DFT results

α-quartz germanium oxide, pair made of N at the O position and N at the O position, charge +1, spin 1/2, about C1 symmetry, nucleus: Ge with 3 O at 1.72 to 1.75 Å and 1 N at 1.96 Å, 3.04 Å from the atom with the most spin by r2SCAN on HSE06 geometries -> germanium-73 quadrupole coupling constant (QCC) -29.7 MHz, ∫(ρ↑ − ρ↓) dV over the atom's Voronoi cell 0.008 electrons